{"formula": "L10 MnIr", "sg": "P4/mmm", "xc": "r²SCAN", "ΔH_f [eV per atom]": -0.47}